Computed values

According to r2SCAN meta-GGA, tetragonal Cd₄P₅I [I4̄] has a magnetic moment of 0.00 μB/atom. According to r2SCAN+rVV10, orthorhombic RbH₂Br₂Cl [Imm2] has a mean atomic volume of 26.4 A^3/atom.